* stishovite (silicon dioxide), point defect Ge_Si, substitution level 1/8: DFT (LDA) lattice constant a 4.191 Å, lattice parameter c 2.698 Å, average distance from the impurity site to the 6 nearest atoms 1.849 Å, volume change per atom 2.340 %
* orthorhombic Ni2GaBi in Pmc21: RPBE electronic density of states near the Fermi level (within about 0.2 eV) 0.343 states/eV per atom
* monoclinic LiAsSe2 in C2/m, (110) slab, 21.6 Å slab: DFT-PBEsol (remark: doubtful: the cells may differ in a second way, such as a distortion that only some of them made, so their differences needn't come from the stated change) γ_surf 0.13 J m⁻²
* monoclinic In3GaAs2N2 in Pm: DFT-PBEsol crystallographic density D_x 6.213 g/cm³, average nearest-neighbor distance ⟨d_NN⟩ 2.218 Å, lattice constant a 9.052 Å, b 3.799 Å, lattice parameter c 9.222 Å, β angle of the conventional unit cell 93.67 deg
* Mg3H2Cl4, (100) film, about 7 Å thick (on the ordered crystal's own axes), with I for the outermost Cl: PBE+D3(BJ) VBM depth below vacuum 5.67 eV
* rutile TiO2 in P42/mnm, (100) surface, 7.0 Å film: DFT-PBE electron affinity χ 5.72 eV [measured: TiO2 (rutile, P42/mnm): electron affinity 4 eV (single crystal, derived from Au barrier height, assuming effective mass 9 m0, Au Schottky barrier)]
* cubic TaAl12 in Im-3, (001) slab, 11.5 Å slab: DFT-PBE γ_surf 1.05 J m⁻²
* PbZnO2 in P4mm, sheet, 4 layers: DFT (LDA) cleavage energy 0.80 J m⁻²